Calculated properties

Task: estimate the r2SCAN result for Ca3Ta3VN8 (R-3m).
Answer: formation enthalpy -1.34 eV/atom